DFT results

dried amorphous SiO2 surface with strained, exposed Si and a free OH density of 1.4 nm⁻², surface Si atom (bonded to 4 O, and to S of the adsorbate; 1.5 Å below the adsorbate-free surface's top heavy atom) beside intact adsorbed HexSH, 0.69 nm⁻² coverage
functional: HSE06 ΔSCF on r2SCAN+rVV10 geometries
remark: its lab check passed, but had no case like this; one small patch, and a learned potential made the glass; the surface is metastable, as it has a lower form
BE(Si 2p3/2) relative to E_vac of the surface prior to adsorption (single-line experimental calibration): 109.31 eV
Si 2p3/2 CLS relative to the substrate component: 0.46 eV

aqueous conversion of [Hf(C6H4O2)(OH)3(H2O)]⁻ (distorted octahedral, singlet, ligand bound by 2 phenolic O) to [Hf(C6H4O2)(OH)3]⁻ (trigonal bipyramidal, singlet, ligand bound by 2 phenolic O), balanced by liquid water; ligand, in any protonation state: catecholate
functional: ωB97M-V/SMD//B3LYP-D4 with no outer waters
remark: not checked against measurements
Gibbs energy change under standard-state conditions at 25 °C: 13.7 kJ mol⁻¹

beta-silicon nitride (space group P6_3/m), Li interstitial (Li_{i}), q = +1, without phonon-carrier scattering, orientational average
functional: HSE06 (partly with r2SCAN force constants) + T-matrix and Boltzmann transport
remark: the same calculation in r2SCAN missed its lab check on dopants that give free carriers; the defect's scattering is probably a little low; this method makes the pure crystal's conductivity far too high; rough, as an atom is too loosely held to be harmonic
κ_lat(300 K) at a defect concentration of 1×10¹⁷ cm⁻³: 204 W/m-K
lattice thermal conductivity at 300 K for a defect concentration of 1 × 10¹⁸ cm⁻³: 204 W/m-K
lattice thermal conductivity κl (300 K, 1e19 defects/cm³): 200 W/m-K
κ_latt(300 K) at a defect concentration of 1×10²⁰ cm⁻³: 175 W/m-K
lattice thermal conductivity at 300 K for a defect concentration of 1 × 10²¹ cm⁻³: 104 W/m-K

an adlayer of CH on Mo(111), 1.2 nm² cell
functional: r2SCAN+rVV10//rev-vdW-DF2
remark: the surface itself rearranges
average formation energy per adsorbate with respect to CH4 and H2 gases, 13.3 adsorbates/nm²: 1.32 eV

gas-phase reaction NiCl2 → NiCl + Cl
functional: PBE0-D3(BJ)
bond dissociation enthalpy at 298 K: 375.1 kJ mol⁻¹
reaction entropy at 298 K and 1 bar: 123 J/(mol K)

process IrHF2(g) + e⁻ → IrF2(g) + H⁺(g) + 2e⁻
functional: CCSD(T)//ωB97X-D3(BJ)
remark: not checked against measurements
0 K thermochemical threshold energy: 16.43 eV

CH2CNH adsorbed on Si-terminated IrSi(011) (axes b < a < c)
functional: RPBE//rev-vdW-DF2
remark: the same calculation in rev-vdW-DF2 missed its lab check on binding energies
adsorption free energy in the harmonic approximation at 200 °C and 10 Pa: -0.16 eV
adsorption free energy in the harmonic approximation at 300 °C and 10 Pa: 0.14 eV
adsorption free energy in the harmonic approximation at 400 °C and 10 Pa: 0.43 eV

amorphous InGaZnO4 of low density (5.53 g/cm³), O atom (bonded to 1 In, 1 Ga and 2 Zn; 2.47 Å from the defect) at interstitial H (charge -1; as H on metal; nearest metals Zn at 1.6 Å, Zn at 1.7 Å, In at 3.2 Å, In at 3.4 Å and Zn at 3.4 Å)
functional: LAK on r2SCAN geometries
remark: such values missed their lab check; a learned potential made the glass; usually not the lowest form at this charge
¹⁷O quadrupole coupling C_Q (eQV_zz/h): 2.68 MHz

O impurity at the (10-12) symmetric tilt boundary with [1-210] tilt axis in hexagonal close-packed Ru, one impurity atom per 0.69 nm²
functional: r²SCAN
remark: not checked against measurements
free-surface segregation energy from an interstitial site in bulk Ru (negative if bound), solute left where the cleavage finds it: -4.50 eV

tantalum(V) nitride (space group Cmcm), Al incorporated on the Ta sublattice (Al_{Ta}), 8f site, 6-fold N coordination, ⟨d⟩ = 2.09 Å
functional: r2SCAN with HSE06 band edges
(-2/+2) transition level above the valence band: 0.97 eV
(-2/+2) transition level below the conduction band: 1.30 eV

AlCl3 on clean Rh(111), molecular adsorption, coverage 1.01 nm⁻²
functional: r2SCAN+rVV10
remark: at best metastable, as a reacted form is lower in r2SCAN+rVV10
E_def(surface): 0.13 eV
adsorbate strain energy (distortion/interaction analysis): 1.41 eV
interaction term of the adsorption energy, with adsorbate and surface in their deformed geometries: -4.05 eV
change in nonlocal dispersion energy on adsorption: -0.54 eV
change in zero-point energy upon adsorption: 0.01 eV
highest harmonic wavenumber of the adsorbate: 519 1/cm

wurtzite AlN doped with 8.33% Y on the cation sites, with the dopants aligned in continuous columns along the c axis, single-domain configuration, supercell of Al44Y4N48, σij = 0 for all components
functional: PBEsol
remark: the same calculation in r2SCAN+rVV10 missed its lab check
piezoelectric tensor component d33: 7.0 pm/V
piezoelectric tensor component d31: -3.0 pm/V
piezoelectric tensor component d15: -4.0 pm/V
film piezoelectric modulus d33,f under substrate clamping, along c: 5.03 pm/V

gas-phase ion-pair formation e⁻ + YMeCl2 → YCl2⁺ + CH3⁻ + e⁻
functional: PBE0-D3(BJ)//ωB97X-D3(BJ)
remark: not checked against measurements
0 K thermochemical threshold energy: 9.46 eV

gaseous MoF3(NH2), name: amidotrifluoromolybdenum
functional: binary-encounter-Bethe (BEB) theory on Hartree-Fock orbitals with an ωB97M-V threshold
remark: not checked against measurements; Hartree-Fock's electronic state may differ from DFT's
σ_max (total electron-impact ionization): 8.93 Å²
electron energy at the ionization cross section maximum: 107 eV

free pair of neutral silicon and vanadium atoms, lowest unrestricted SCF solution located
functional: scalar-relativistic r2SCAN
expectation value of the S² operator with the atoms 1.6 Å apart: 3.82
expectation value of the S² operator with the atoms 1.8 Å apart: 3.98
expectation value of the S² operator with the atoms 2 Å apart: 4.41

diffusion of the Al self-interstitial along the metastable form of the coincidence interface of IrAl(110) with O-terminated α-quartz SiO2(0001), near-coincidence 10:6 cell, rotated through 0°, SiO2 layer under 1.4% and -0.6% in-plane strain
functional: PBEsol
remark: the same calculation in r2SCAN missed its lab check; an idealized interface; the clean interface may be only metastable
E_segr vs the same defect in bulk IrAl (<0 = bound): -10.50 eV

amorphous Ta2O5 surface with an OH density of 4.7 nm⁻², reaction O-H* + Hf(NMe2)4 → O-Hf(NMe2)3* + HNMe2 (Hf(NMe2)4 = tetrakis(dimethylamido)hafnium) at a full inhibitor layer of butanethiol (bound by BuSH + OH* → C4H9S* + H2O; 3.1 per nm²), 1.27 nm² surface unit cell, gas-phase pressure of 10 Pa
functional: transition-state theory on optB88-vdW//r2SCAN+rVV10
remark: not checked against measurements; from a constrained structure, not a true saddle; one patch of a glass that a learned potential made; the slab has a lower form; with estimated vibrations
log10 of the rate constant from the adsorbed state in s⁻¹ at 250 °C: 5.4

bare alpha-Al2O3 (0001), S atom (bonded to H and C, and to Al of the surface) of intact adsorbed EtSH, 0.73 nm⁻² coverage
functional: HSE06 ΔSCF on r2SCAN+rVV10 geometries
remark: its lab check passed, but had no case like this
BE(S 2p3/2) relative to E_vac of the surface prior to adsorption (single-line experimental calibration): 169.93 eV

beta-Ga2O3 (space group C2/m), N on O's site next to a vacancy of Ga, charge -1, spin 1/2, on the Ga site with 4 O at a mean 1.84 Å and the O site with 3 Ga at a mean 1.87 Å, about C1 symmetry, nucleus: O with 3 Ga at 1.89 to 1.94 Å, 2.62 Å from the atom with the most spin
functional: HSE06
remark: this charge is never the stable one
Np↑ − Np↓ in the atom's PAW sphere: 0.019 electrons

amorphous indium gallium zinc oxide with an atomic ratio of In:Ga:Zn = 5:1:6, In atom (bonded to 5 O; to 4 O without the defect; 3.18 Å from the defect) at an O vacancy (charge +2; the missing O was bonded to 1 In and 3 Zn; nearest metals Zn at 1.8 Å, Zn at 2.4 Å, Zn at 2.5 Å, Zn at 2.9 Å and In at 3.2 Å)
functional: r²SCAN
remark: not checked against measurements; a learned potential made the glass; without the cell's charged background, about 0.2 eV higher per unit of positive charge; with the core hole its sign may differ
In 1s XPS binding energy shift (initial-state approximation) referenced to the mean of all In sites in the defect-free film: 0.36 eV
defect-induced initial-state shift in the In 1s binding energy of the same atom: 0.27 eV

adsorbate-free Ir(111), etch step SF6(g) → 3 F (each on 1 Ir) + SF3 (near the surface, with no covalent bond to it), where the SF3 is held as a cation (SF6 breaking its S-F bond), simulation cell with a 1.02 nm² cross-section parallel to the surface
functional: rev-vdW-DF2//r2SCAN+rVV10
remark: not checked against measurements
adsorption energy of the unreacted molecule (negative = exothermic): -0.19 eV
reaction energy relative to the separated reactants: -1.52 eV

amorphous HfO2 layer contacted on both sides by Ru(0001), O atom (bonded to 4 Hf at 2.05 to 2.69 Å; 2.1 Å from the defect's centre; 3.4 Å into the amorphous HfO2 from the electrode's outer plane) at an O vacancy (2.2 Å into the amorphous HfO2 from the electrode's outer plane) in a stack
functional: r2SCAN ΔSCF
remark: atoms' shifts narrowly missed their lab check; one small model of the interface; the stack has a lower, rebuilt form; includes a wider rearrangement of the stack; the oxide's binding energies are probably too high
O 1s binding energy relative to the Fermi level, calibrated to one measured line: 530.28 eV

an O vacancy near the interface of amorphous HfO2 on amorphous Al2O3, 3.1 Å into the amorphous Al2O3 from interface 2, at a site bonded to 3 Al
functional: HSE06
remark: one site in one model; a metastable level; this method missed its lab check
Et − Ev (+1/0), a-HfO2: 3.54 eV
EC − Et (+1/0, a-HfO2): 2.01 eV
Et − Ev (+1/0), a-Al2O3: 3.42 eV
EC − Et (+1/0, a-Al2O3): 2.02 eV

gaseous GeHMe2Cl, name: chlorodimethylgermane
functional: ωB97M-V//ωB97X-D3(BJ)
remark: not checked against measurements
IE_v: 10.52 eV
first adiabatic ionization energy: 9.83 eV